DFT results

PBE0@PBE predicts that a 2D slab of SnPb₃I₈ (#10) (2-layer-thick film) (remark: doubtful: the step to a band edge, which was taken from another method's bands, may not hold here) has an electron affinity χ of 3.25 eV.
DFT (r2SCAN) predicts that the (10-10) surface of 2H-SiC (P63mc) (8.0 Å film, hydrogen-capped) has an electron affinity χ of 1.78 eV.
DFT-LDA gives the (11-20) face of HfCaO₂F₂ (#160) (3.7 Å thick layer) an electron affinity χ of 1.87 eV.
rev-vdW-DF2 gives a 2D slab of ordered W₀.₅Mo₀.₅S₂ (#51) (1-layer slab) an electron affinity χ of 4.06 eV.